Computed values

formula, space group, method, result
UNiC2, P4/nmm, hybrid DFT (HSE06), density of states within about 0.2 eV of the Fermi level 0.266 states/eV per atom; spin polarisation near the Fermi level 19.49 %; largest spin moment on one atom 1.457 μB
Pt5RuZn4, P4/mmm, BEEF-vdW, density of states within about 0.2 eV of the Fermi level 0.560 states/eV per atom